Computed values

Fe$_6$MgO$_8$ in Fm$\bar{3}$m
functional: PBE+U
ΔE$_f$: -1.6 eV per atom

ordered Sn$_{0.5}$Si$_{0.5}$S$_2$ in I$\bar{4}$
functional: DFT-PBEsol
ΔE$_f$: -0.5 eV per atom

TaScBa$_2$O$_6$ in P4/mmm
functional: DFT (r2SCAN)
remark: doubtful: it includes the strain energy of another functional's geometry
ΔE$_f$: -3.4 eV per atom

ordered AlP$_{0.4}$As$_{0.6}$ in Cm
functional: DFT (LDA)
ΔE$_f$: -0.5 eV per atom

cubic perovskite CsCdF3 in Pm-3m
functional: DFT (r2SCAN)
ΔE$_f$: -2.7 eV per atom

PtHfS$_4$ in C2/m
functional: PBE+D3(BJ)
ΔE$_f$: -1.0 eV per atom

Li2AgCd in F-43m
functional: DFT-PBEsol
ΔE$_f$: -0.2 eV per atom

LiAgS2 in Pnnm
functional: MACE-MPA-0 (machine-learned potential)
ΔE$_f$: -0.3 eV per atom

AlIn$_2$P$_3$ in P$\bar{3}$m1, ordering with P3m1 symmetry, 17% of pairs unlike
functional: PET-OMAD-S (machine-learned potential)
ΔE$_f$: -0.1 eV per atom

ScCuOTe in Pmm2
functional: DFT (r2SCAN)
remark: doubtful: it includes the strain energy of another functional's geometry
ΔE$_f$: -1.5 eV per atom

HgZn5S3Se3 in P3m1
functional: MACE-MPA-0 (machine-learned potential)
ΔE$_f$: -0.6 eV per atom

Li2HfCoP2 in P-4m2
functional: PET-OMat-S (machine-learned potential)
ΔE$_f$: -0.7 eV per atom

Al$_2$Cu$_3$ScO$_6$ in C2/m
functional: DFT (r2SCAN)
ΔE$_f$: -2.4 eV per atom

NiSe in F$\bar{4}$3m
functional: SevenNet-0 (machine-learned potential)
remark: doubtful: it includes the strain energy of another functional's geometry
ΔE$_f$: -0.3 eV per atom
measured: NiSe (phase not stated): formation enthalpy = -14.1 kcal/mol (298 K)

PbCdSSe in R3m
functional: PET-OMAD-S (machine-learned potential)
ΔE$_f$: -0.5 eV per atom

MoP in Pnma
functional: DFT-PBEsol
ΔE$_f$: -0.7 eV per atom

GeSi$_3$C$_3$Sn in P3m1
functional: WC
remark: doubtful: it includes the strain energy of another functional's geometry
ΔE$_f$: 0.4 eV per atom

CrMoAs$_4$ in P2
functional: DFT-PBEsol
ΔE$_f$: -0.1 eV per atom

ordered HgS$_{0.5}$Se$_{0.5}$ in R$\bar{3}$m
functional: BLYP
remark: doubtful: it includes the strain energy of another functional's geometry
ΔE$_f$: -0.1 eV per atom

Mo$_3$Ti$_3$C$_4$Si$_2$ in P3m1
functional: SevenNet-l3i5 (machine-learned potential)
ΔE$_f$: -0.5 eV per atom

MoReCu$_2$O$_6$ in R$\bar{3}$
functional: rSCAN
remark: doubtful: it includes the strain energy of another functional's geometry
ΔE$_f$: -1.4 eV per atom

MoTiN$_2$ in P3m1
functional: DFT (LDA)
remark: doubtful: it includes the strain energy of another functional's geometry
ΔE$_f$: -1.6 eV per atom

CuAgSe in P4/nmm
functional: vdW-DF-C09
remark: doubtful: it includes the strain energy of another functional's geometry
ΔE$_f$: 0.0 eV per atom

Ta$_8$C$_5$ in R$\bar{3}$m
functional: PET-MAD-S 1.6 (machine-learned potential)
ΔE$_f$: -0.7 eV per atom